Simulation summary

Within DFT (LDA), Pb2TiVO6 in P4/mmm is found to have an elastic constant C33 of 345.6 GPa and an elastic constant C44 of 103.2 GPa.
Within DFT-PBE, tetragonal La₆PbSn in P4/mmm, tetragonal is found to have an elastic constant C33 of 61.49 GPa and an elastic constant C44 of 27.80 GPa.
CoNi4Al5 in P4/mmm was studied in DFT-PBEsol, where its elastic constant C33 equals 217.7 GPa, its elastic constant C44 equals 130.3 GPa, its Poisson's ratio (Hill average) equals 0.311, its longitudinal speed of sound in a polycrystal equals 6.757 km/s, its transverse speed of sound in a polycrystal equals 3.540 km/s and its elastic Debye temperature equals 520.2 K.
tetragonal Ti₂HfCN₂ in I4/mmm, tetragonal was studied in DFT-PBEsol, where its elastic constant C33 equals 651.8 GPa, its elastic constant C44 equals 177.1 GPa, its Poisson's ratio (Hill average) equals 0.210, its longitudinal speed of sound in a polycrystal equals 8.010 km/s, its transverse speed of sound in a polycrystal equals 4.850 km/s and its elastic Debye temperature equals 732.1 K.
Within DFT-PBEsol, Ta2Mo2CN in I-4m2 is found to have an elastic constant C33 of 434.1 GPa, an elastic constant C44 of 137.2 GPa, a Poisson's ratio (Hill average) of 0.264, a longitudinal speed of sound in a polycrystal of 6.225 km/s, a transverse speed of sound in a polycrystal of 3.525 km/s and an elastic Debye temperature of 502.1 K.
Within DFT-PBE, tetragonal Fe₂CoNi in P4/mmm, tetragonal is found to have an elastic constant C33 of 194.1 GPa and an elastic constant C44 of 103.2 GPa.
Within DFT-PBEsol, tetragonal YSc₂InN₄ in I4/mmm, tetragonal is found to have an elastic constant C33 of 339.8 GPa and an elastic constant C44 of 126.3 GPa.
trigonal CoCuAl₃ in P3m1, trigonal was studied in DFT (LDA), where its elastic constant C33 equals 302.9 GPa, its elastic constant C44 equals 90.95 GPa, its Poisson's ratio (Hill average) equals 0.229, its longitudinal speed of sound in a polycrystal equals 7.231 km/s, its transverse speed of sound in a polycrystal equals 4.288 km/s and its elastic Debye temperature equals 595.5 K.
rhombohedral GeSb₂Se₂Te₂ in R3m, rhombohedral was studied in DFT (LDA), where its elastic constant C33 equals 55.00 GPa, its elastic constant C44 equals 35.59 GPa and its Poisson's ratio (Hill average) equals 0.240.
Within DFT-PBEsol, rhombohedral MgGeN₂ in R3m, rhombohedral is found to have an elastic constant C33 of 304.6 GPa, an elastic constant C44 of 51.93 GPa, a Poisson's ratio (Hill average) of 0.285, a longitudinal speed of sound in a polycrystal of 7.328 km/s, a transverse speed of sound in a polycrystal of 4.018 km/s and an elastic Debye temperature of 583.1 K.
Within DFT-PBEsol, trigonal NiCu₂Al₃ in P-3m1, trigonal is found to have an elastic constant C33 of 291.0 GPa and an elastic constant C44 of 53.11 GPa.
Within DFT-PBE, tetragonal Zn₄ZrP₂As₂ in P4/mmm, tetragonal is found to have an elastic constant C33 of 155.7 GPa and an elastic constant C44 of 25.67 GPa.
K4SeTe in R-3m was studied in DFT-PBEsol, where its elastic constant C33 equals 26.25 GPa and its elastic constant C44 equals 8.26 GPa.
MgCdZnO3 in P3m1 was studied in DFT-PBE, where its elastic constant C33 equals 207.2 GPa, its elastic constant C44 equals 22.09 GPa, its Poisson's ratio (Hill average) equals 0.372, its longitudinal speed of sound in a polycrystal equals 5.420 km/s, its transverse speed of sound in a polycrystal equals 2.447 km/s and its elastic Debye temperature equals 342.7 K.
trigonal WMoN₂ in P3m1, trigonal was studied in DFT-PBEsol, where its elastic constant C33 equals 678.1 GPa and its elastic constant C44 equals 49.92 GPa.
Within DFT-PBEsol, Na2CdSnTe4 in I-42m is found to have an elastic constant C33 of 59.46 GPa, an elastic constant C44 of 9.27 GPa and a Poisson's ratio (Hill average) of 0.372.
Within DFT (LDA), trigonal CaZrO₃ in P3m1, trigonal is found to have an elastic constant C33 of 181.2 GPa, an elastic constant C44 of 88.38 GPa, a Poisson's ratio (Hill average) of 0.361, a longitudinal speed of sound in a polycrystal of 6.711 km/s, a transverse speed of sound in a polycrystal of 3.127 km/s and an elastic Debye temperature of 457.2 K.
Within DFT-r2SCAN, trigonal Ga₅AlAs₅Sb in P3m1, trigonal is found to have an elastic constant C33 of 156.6 GPa, an elastic constant C44 of 35.03 GPa, a Poisson's ratio (Hill average) of 0.238 and a Vickers hardness (empirical estimate) of 6.571 GPa.
trigonal CdSn₂Cl₆ in P-31m, trigonal was studied in DFT-PBEsol, where its elastic constant C33 equals 44.12 GPa, its elastic constant C44 equals 17.19 GPa, its Poisson's ratio (Hill average) equals 0.390, its longitudinal speed of sound in a polycrystal equals 3.667 km/s, its transverse speed of sound in a polycrystal equals 1.556 km/s and its elastic Debye temperature equals 173.5 K.
Within DFT-PBE, hexagonal RbC₈ in P6/mmm, hexagonal is found to have an elastic constant C33 of 32.34 GPa, an elastic constant C44 of 3.83 GPa and a Poisson's ratio (Hill average) of 0.217.
Within DFT-PBEsol, hexagonal HfZr₄ in P-6m2, hexagonal is found to have an elastic constant C33 of 190.5 GPa, an elastic constant C44 of 31.90 GPa and a Poisson's ratio (Hill average) of 0.323.
Within DFT (LDA), rhombohedral FeNiSi₄ in R-3m, rhombohedral is found to have an elastic constant C33 of 320.6 GPa, an elastic constant C44 of 67.77 GPa, a Poisson's ratio (Hill average) of 0.330, a longitudinal speed of sound in a polycrystal of 7.575 km/s, a transverse speed of sound in a polycrystal of 3.817 km/s and an elastic Debye temperature of 550.3 K.
Within DFT-PBE, TaGe2 in P6222 is found to have an elastic constant C33 of 388.3 GPa and an elastic constant C44 of 98.18 GPa.
rhombohedral In₂GaAl₂As₅ in R3m, rhombohedral was studied in DFT-PBEsol, where its elastic constant C33 equals 126.1 GPa and its elastic constant C44 equals 29.53 GPa.